Computed values

| formula | space group | method | shear modulus [GPa] | Young's modulus [GPa] |
|---|---|---|---|---|
| Ni2NaO4 | P21/m, no. 11 | r2SCAN+U | 47 | 120 |